First-principles data

crystal  symmetry  functional  result
PdAu2Bi6  P21/c, no. 14  r2SCAN+rVV10  volume 27 Å³ per atom
BiCu3Cr4O12  Im-3, no. 204  r2SCAN+U  formation energy -1.6 eV per atom
Y5In  Cmmm, no. 65  r2SCAN meta-GGA  formation energy -0.2 eV per atom
Ta4Rh5In  P4/mmm, no. 123  r2SCAN meta-GGA  reflectance (450 nm) 54 %; reflectance (550 nm) 57 %; reflectance (633 nm) 56 %; reflectance (650 nm) 56 %
lanthanum vanadite  Imma, no. 74  r2SCAN+U shifted to the HSE06 gap  refractive index at long wavelengths 2.30; electronic permittivity 5.29; refractive index at 589 nm 2.47; birefringence at long wavelengths 0.251; birefringence at 589 nm 0.432; onset of direct absorption at 1 per μm 2.73 eV
Li3AuHg2In3  P-62m, no. 189  r2SCAN meta-GGA  width of hyperbolic range 0.00 eV; mean interband ε2 from 800 to 2500 nm 37
LiFeN  Pnma, no. 62  HSE06 hybrid DFT  calculated band gap 0.8 eV
K4OsO6  R-3c  r2SCAN meta-GGA  nearest neighbours (Os–O) 1.86 Å; nearest neighbours (K–O) 2.61 Å
Ta4AuZnC2  P-6m2, no. 187  r2SCAN meta-GGA  electrons per atom (filled shells, Ta 5d) 4.0; band centre from the Fermi level (filled shells, Ta 5d) -3.39 eV; electrons per atom (filled shells, Au 5d) 9.5; band centre from the Fermi level (filled shells, Au 5d) -5.03 eV; electrons per atom (filled shells, Zn 3d) 9.9; band centre from the Fermi level (filled shells, Zn 3d) -6.93 eV
LaPdZn2In  Imm2, no. 44  r2SCAN meta-GGA  colour CIELAB (L*) 79; colour CIELAB (a*) -5; colour CIELAB (b*) 7; colour CIELAB (C*) 8
AgTi4S8  R-3m, no. 166  r2SCAN meta-GGA  plasma frequency 1.99 eV; rms Fermi velocity 2.54 ×10⁵ m/s; resistivity times mean free path 32.7 ×10⁻¹⁶ Ω m²; lowest plasma frequency 0.48 eV; highest plasma frequency 2.42 eV; resistivity times mean free path along best axis 22.4 ×10⁻¹⁶ Ω m²
CaFeAmO4  Cmc21  r2SCAN+U  formation energy -2.7 eV per atom
ZnInAl  P21/m  r2SCAN meta-GGA  resistivity times mean free path along worst axis 14.9 ×10⁻¹⁶ Ω m²
La5BiSb4  R-3m, no. 166  r2SCAN+rVV10  absorption of a small sphere in water (400 to 700 nm) 11 μm²/μm³; absorption of a small sphere in water (700 to 1350 nm) 4.9 μm²/μm³
Sc2Mg2AgAu2Zn  P-4m2, no. 115  r2SCAN meta-GGA  permittivity at 633 nm (ε1) -6.1; permittivity at 633 nm (ε2) 8.0
SrRh2P2  I4/mmm, no. 139  r2SCAN meta-GGA  interband ε2 (0.5 eV) 35; interband ε2 (0.75 eV) 21; interband ε2 (1 eV) 17; interband ε2 (1.25 eV) 15; interband ε2 (1.5 eV) 12; interband ε2 (2 eV) 11
Sc2WRu5Si2  P4/mbm, no. 127  r2SCAN meta-GGA  volume 15 Å³ per atom
LaAs5  P21/m, no. 11  r2SCAN meta-GGA  volume 24 Å³ per atom
NaHgCrCl6  P-31c, no. 163  HSE06 hybrid DFT  sizes of the largest moments within atomic spheres (Cr) 2.77 μB
CuInHfS4  Imma, no. 74  r2SCAN meta-GGA  nearest neighbours (Cu–S) 2.31 Å; nearest neighbours (Hf–S) 2.55 Å; nearest neighbours (In–S) 2.59 Å
C19H24N4O2  P1, no. 1  r2SCAN+rVV10  mean Bader charge (C) 0.27 e; mean Bader charge (H) 0.11 e; mean Bader charge (O) -1.30 e; mean Bader charge (N) -1.30 e
SnVF4  C2/c, no. 15  r2SCAN+U  formation energy -2.6 eV per atom
C12H18N2Zn  P-1, no. 2  r2SCAN+rVV10 shifted to the HSE06 gap  refractive index at long wavelengths 1.75; electronic permittivity 3.06; refractive index at 589 nm 1.81; birefringence at long wavelengths 0.248; birefringence at 589 nm 0.308; Abbe number 16
HAs2PO6  P21/c  r2SCAN+rVV10  electron mass within layers 2.1 m_e; electron density of states mass 2.3 m_e; effective density of conduction states at 300 K 9e+19 per cm³; distance to the next conduction band 0.00 eV; hole mass 1.9 m_e; hole mass within layers 2.3 m_e
Tl3IBrF  P21/m, no. 11  r2SCAN+rVV10  distance to the next valence band 0.00 eV
Ba2AgZn3Bi4  P-4m2, no. 115  r2SCAN+rVV10  states at the Fermi level 0.30 per eV per atom
Tl2TeOF4  Cmcm, no. 63  r2SCAN+rVV10  energy above hull 12 meV/atom; cohesive energy 3.60 eV/atom; density 7.16 g/cm³; formation energy with spin-orbit coupling -1.841 eV/atom
Li2Ni3AsO8  R-3, no. 148  r2SCAN+U  site moments (Ni) 0.96 μB
Sr2RhPt3  R-3m, no. 166  r2SCAN meta-GGA  states at the Fermi level per eV per atom of its element (Sr 4d) 0.10; states at the Fermi level per eV per atom of its element (Rh 4d) 0.55; states at the Fermi level per eV per atom of its element (Pt 5d) 0.33
Pb3TcO6  Cmc21, no. 36  r2SCAN+rVV10 shifted to the HSE06 gap  refractive index at long wavelengths 2.31; electronic permittivity 5.32; refractive index at 589 nm 2.58; birefringence at long wavelengths 0.048; birefringence at 589 nm 0.282; onset of direct absorption at 1 per μm 1.68 eV
Mg4IrAg3  P4/mmm, no. 123  r2SCAN meta-GGA  volume 17 Å³ per atom
Cs2CaRuH6  P-3m1, no. 164  r2SCAN meta-GGA  electron mass (in the ab plane) 0.68 m_e; electron mass (along c) 0.52 m_e